crystal	case	theory	remark	net reaction energy per atom removed [eV]
fluorinated (111) facet of bixbyite Y₂O₃ carrying 3.1 F per square nanometre	reaction Y* + 3 F* + 2 PMe3(g) → Y vacancy + YF3(PMe3)2(g) at a top Y atom (originally bonded to 3 O and 3 F), A = 1.94 nm² per surface cell	ωB97M-V//r2SCAN+rVV10	not checked against measurements	7.00